{"formula": "CoCl2 adsorbed on the Cl-precovered (8.5 nm⁻²), Co/Si-terminated CoSi(100) surface", "case": "in-plane cell area 1.17 nm²", "xc": "RPBE//rev-vdW-DF2", "remark": "the same calculation in rev-vdW-DF2 missed its lab check on clean surfaces; the surface itself rearranges; the layer rearranges into a higher form than its reference, and a lower one may exist; an adsorbed state may be short-lived", "adsorption energy (negative values indicate binding) [eV]": 1.01, "change in adsorbate binding energy from the clean surface (positive = weakened, negative = strengthened) [eV]": 3.62}
{"formula": "P63mc 4H-SiC with 2.78% Pb occupancy of the C sublattice (1.3×10²¹ cm⁻³)", "case": "uncharged dopants in a regular array, each on a hexagonal site next to 4 silicon atoms, r2SCAN lattice as before doping, 3m symmetry at the dopant, SOC ignored", "xc": "LAK on r2SCAN geometries", "remark": "not checked against measurements; another form is close in energy, and other methods may prefer it", "calculated mean energy of the third-lowest impurity band in the gap (above the valence band edge) [eV]": 1.56, "calculated bottom of the third-lowest impurity band in the gap (above the valence band edge) [eV]": 1.18, "calculated top of the third-lowest impurity band in the gap (above the valence band edge) [eV]": 1.85, "filling of the third-lowest impurity band in the gap [%]": 100, "share on Pb of the third-lowest impurity band in the gap [%]": 32, "share on Pb's neighbors of the third-lowest impurity band in the gap [%]": 22}
{"formula": "a-InGaZnO (In:Ga:Zn = 1:2:1)", "case": "O atom (bonded to 1 In, 1 Ga and 2 Zn; 2.99 Å from the defect) at an O vacancy holding one H (charge +1; as H on metal; the missing O was bonded to 1 In and 2 Ga; nearest metals Ga at 1.6 Å, Ga at 2.8 Å, In at 2.8 Å, In at 2.9 Å and Zn at 3.2 Å)", "xc": "r2SCAN meta-GGA", "remark": "not checked against measurements; a learned potential made the glass; without the cell's charged background, about 0.2 eV higher per unit of positive charge; with the core hole its sign may differ", "initial-state O 1s core-level binding energy shift relative to the O average in the defect-free film [eV]": 0.08, "defect-induced initial-state shift in the O 1s binding energy of the same atom [eV]": -0.01}
{"formula": "a single S adatom on bare ZrN(100)", "xc": "rev-vdW-DF2", "remark": "not checked against measurements; the program warned about an electronic state", "atomic adsorption energy with respect to the isolated atom (negative means binding) [eV]": -4.793}
{"formula": "bare Pt(111)", "case": "surface Pt atom (bonded to 9 Pt, and to C of the adsorbate; 0.2 Å above the adsorbate-free surface's top heavy atom; one of 2 alike) beside reacted AlEt3 (split into C2H5Al (on Pt) and 2 × C2H5 (on Pt)), coverage 0.94 per nm²", "xc": "r2SCAN ΔSCF on r2SCAN+rVV10 geometries", "remark": "its lab check passed, but had no case like this; other products may be lower", "Pt 4f7/2 binding energy (referenced to the Fermi level, calibrated to one measured line) [eV]": 71.53, "ΔBE(Pt 4f7/2) vs. the substrate peak [eV]": 0.47, "Pt 4f7/2 CLS in the initial-state approximation, relative to the substrate peak [eV]": -0.01, "Pt 4f7/2 final-state shift vs. the substrate line [eV]": 0.48}
{"formula": "reaction Sc(MeCp)3* → Sc(cyclo[C(CH2)CHCHCHCH])(MeCp)2* + H* on Sc/Si-terminated ScSi(010) (axes c < a < b)", "xc": "harmonic transition-state theory on r2SCAN+rVV10//rev-vdW-DF2", "remark": "the same calculation in rev-vdW-DF2 missed its lab check on barriers; an adsorbate's ring lies on the surface, and has nearly left its metal", "common logarithm of the rate constant of the back reaction in s⁻¹ per site, at 300 °C and unit coverages": -4.8}
{"formula": "monoclinic hafnium oxide", "sg": "P2_1/c", "case": "V_O-H_i complex, O site with 3 Hf ligands, mean bond length 2.08 Å, net spin moment 1 μB when the charge is 0 and 0 μB when it is -1, metastable geometry at charge -1", "xc": "HISS", "remark": "one charge is never the lowest (negative U); the host also self-traps holes; such values missed their lab check", "vertical luminescence energy for valence-band hole capture, initial defect charge -1 [eV]": 4.12}
{"formula": "α-cristobalite SiO2(101) with a single-silanol density of 4.9 nm⁻²", "case": "band of the antisymmetric Si-C stretch of CH3 bonded to Si (mixed with the motion of the slab's own bonds; rock of CH3 bonded to Si; 2 modes per cell) at the reacting site before the step O-SiMe3* + SiCl4 → O-SiCl3* + SiMe3Cl (earlier: SiMe3(NMe2) binds at O-H and loses NMe2 as HNMe2), in-plane cell area of 1.6 nm²", "xc": "r2SCAN+rVV10", "remark": "not checked against measurements; less sure, as it couples to atoms that were held", "IR intensity per cell with the field normal to the surface [km/mol]": 0.4}
{"formula": "bare Ru(0001)", "case": "band of the bend of SiH bonded to three Ru (2 modes per cell) at the reacting site before the step SiH2* → SiH* + H* (earlier: SiH4 dissociates at its bond to H, then the fragment gives H to the face), 1.0 nm² cell", "xc": "GGA-PBEsol", "remark": "not checked against measurements; one H had left the Si atom beforehand, which the equation doesn't show", "IR intensity per cell with the field normal to the surface [km/mol]": 0.0}
{"formula": "fluorinated monoclinic ZrO2(-111) with 18.0 × 10¹⁴ F atoms/cm²", "case": "recoil ejection of O from the surface, recoil of an O lying 1.89 Å below the topmost atom (3 O-Zr bonds to the surface) at 50° to the outward normal, random open azimuth, 1.33 nm² supercell at 0 K", "xc": "PBEsol on r2SCAN geometries", "remark": "not checked against measurements", "unrelaxed binding energy of O (cost of removal as a neutral atom, all atoms fixed) [eV]": 9.85}
{"formula": "amorphous In-Zn oxide (In:Zn = 1:1)", "case": "In atom (with a share of the trapped electrons; neighbours O at 2.13, 2.15, 2.23 and 2.28 Å; nearest metal Zn at 2.61 Å; 4.44 Å from the defect) at interstitial H (charge -1; as a hydroxyl; nearest metals Zn at 2.3 Å, In at 2.5 Å, Zn at 2.5 Å, Zn at 2.7 Å and In at 3.0 Å)", "xc": "HSE06 ΔSCF on r2SCAN geometries", "remark": "not checked against measurements; a learned potential made the glass; it may ionize in a larger cell; metals trap two of the electrons, and in HSE06 such forms are almost never as stable as charge +1; includes a lasting rearrangement of the glass; without the cell's charged background, about 0.2 eV higher per unit of positive charge", "In 3d binding energy relative to the average for indium in the defect-free film [eV]": -0.84}
{"formula": "hexagonal Ta5N6", "sg": "P6_3/mcm", "case": "point defect Ti_i", "xc": "RPBE on r2SCAN geometries", "remark": "not checked against measurements", "heat of solution of Ti from bulk titanium [eV]": 0.04}
{"formula": "non-crystalline Ga-Zn oxide of metal composition Ga:Zn = 1:1", "case": "O atom (bonded to 1 Ga and 3 Zn; 2.87 Å from the defect) at an O vacancy holding one H (charge -1; as H on metal; the missing O was bonded to 2 Ga and 1 Zn; nearest metals Ga at 1.4 Å, Ga at 2.0 Å, Zn at 2.0 Å, Ga at 3.3 Å and Ga at 3.5 Å)", "xc": "HSE06 on r2SCAN geometries", "remark": "such values missed their lab check; a learned potential made the glass; metals trap two of the electrons; includes a lasting rearrangement of the glass", "C_Q(¹⁷O) [MHz]": -3.83}
{"formula": "a-InGaZnO (In:Ga:Zn = 2:1:3)", "case": "Zn atom (bonded to 4 O; 2.10 Å from the defect) at an O vacancy (charge +2; the missing O was bonded to 2 In and 1 Zn; nearest metals Zn at 2.1 Å, In at 2.4 Å, In at 2.8 Å, Zn at 3.1 Å and Zn at 3.1 Å)", "xc": "r2SCAN meta-GGA", "remark": "not checked against measurements; a learned potential made the glass; includes a lasting rearrangement of the glass; without the cell's charged background, about 0.2 eV higher per unit of positive charge; with the core hole its sign may differ", "initial-state Zn 1s core-level binding energy shift relative to the Zn average in the defect-free film [eV]": 0.06, "defect-induced initial-state shift in the Zn 1s binding energy of the same atom [eV]": 0.33}
{"formula": "α-Al2O3(0001) covered by 5.1 terminal F and 5.1 bridging F atoms per nm²", "case": "etch step *AlF2 + *O + HF(g) + HF(g) → *AlF2-F + *O-H + HF(g) (HF splitting its H-F bond over AlF2 and O, with a second HF as the proton's relay), simulation cell of 1.37 nm²", "xc": "r2SCAN+rVV10", "remark": "not checked against measurements", "energy of co-adsorption of both molecules prior to reaction (exothermic negative) [eV]": -1.64, "reaction energy from separated reactants to separated products at the most favorable site found [eV]": -0.79}
{"formula": "gaseous InH2(OH)", "case": "name: dihydrido(hydroxo)indium", "xc": "binary-encounter-Bethe (BEB) theory on G0W0 levels//ωB97X-D3(BJ)", "remark": "not checked against measurements", "position of the maximum in the electron ionisation cross-section [eV]": 84}
{"formula": "tetragonal hafnium silicate (HfSiO4)", "sg": "I4_1/amd", "case": "Ti_Hf-V_Si complex, charge -3, spin 1/2, about Cs symmetry, nucleus: Si with 4 O at 1.62 to 1.63 Å, 3.72 Å from the atom with the most spin", "xc": "HSE06 hybrid DFT", "remark": "the isotropic part lacks core polarization", "weakest principal silicon-29 hyperfine coupling [MHz]": -23.7, "middle principal silicon-29 HFC value by magnitude [MHz]": -24.0, "largest-magnitude principal value of the ²⁹Si hyperfine tensor [MHz]": -32.6}
{"formula": "yttrium diffusion in bulk face-centered cubic iridium", "xc": "RPBE", "remark": "the same calculation in r2SCAN missed its lab check", "excess energy of Y on a substitutional site over the most favorable Y configuration there [eV]": 0.00, "relative stability of the Y_Ir–V_Ir pair (energy above the most stable Y state there) [eV]": 1.13}
{"formula": "subsurface interstitial B under the Si-terminated C49-TiSi2(021) surface", "case": "axes a < c < b, 1.2 B atoms/nm², most stable site up to 2.37 Å deep", "xc": "r2SCAN+rVV10 on rescaled rev-vdW-DF2 geometries", "remark": "the same calculation in rev-vdW-DF2 missed its lab check on pure metals; the real surface would probably be partly covered by its own adatoms; metastable, as a structure with a displaced host atom lies lower", "boron absorption energy (gas reference: BH3 minus 3/2 H2, negative for exothermic uptake) [eV]": 0.54, "energy difference ΔE with respect to B at the surface adsorption site [eV]": 1.33}
{"formula": "reaction RhCl3* → RhCl2* + Cl* on Si-terminated MnP-type RhSi(011) (axes b < a < c) precovered with 7.6 Cl per nm²", "case": "in-plane cell area 1.58 nm²", "xc": "optB88-vdW//rev-vdW-DF2", "remark": "the same calculation in rev-vdW-DF2 missed its lab check on clean surfaces' barriers; the layer rearranges into a higher form than its reference, and a lower one may exist; any barrier to entering the layer is left out", "transition-state level on the energy profile, with the gas-phase reactant as zero [eV]": -2.37}
{"formula": "PtAl2", "sg": "Fm-3m", "case": "fluorite-type structure, in uniaxial strain normal to (111), lateral lattice held", "xc": "r2SCAN meta-GGA", "smallest Christoffel matrix eigenvalue ρv² over all directions at 18% tensile strain [GPa]": 11.1}
{"formula": "4H-silicon carbide", "case": "C_Si-Mg_Si complex, kk configuration on Si sites, total magnetic moment 1 μ_B for q = -1 and 0 μ_B for q = -2", "xc": "r2SCAN meta-GGA", "remark": "other motions may carry the capture; such barriers missed their lab check, and real ones can be far lower", "Eb (Marcus), hole capture, q = -2 [eV]": 0.47}
{"formula": "MgZnO2 (space group 26, Pmc2₁) with an In concentration of 6.6×10²⁰ cm⁻³ on Mg sites (3.12% of them)", "case": "atomically ordered alloy, neutral dopants on a regular lattice, r2SCAN cell of the dopant-free crystal, SOC off", "xc": "TASK on r2SCAN geometries", "remark": "not checked against measurements", "Fermi energy EF above the conduction-band minimum (CBM) [eV]": 0.557}
{"formula": "Ba-substituted Pbca ZrO2 (antipolar orthorhombic), Ba/(all cations) = 6.25%, compensating O vacancy site fraction = 3.12%", "case": "0% biaxial strain relative to the polar phase's (111) plane, lowest-energy orientation for this phase, one Zr30Ba2O62 SQS cell", "xc": "HSE06 on r2SCAN+rVV10 geometries", "remark": "not checked against measurements", "energy relative to the polar o-phase (Pca2_1) film [meV per formula unit]": -17.1}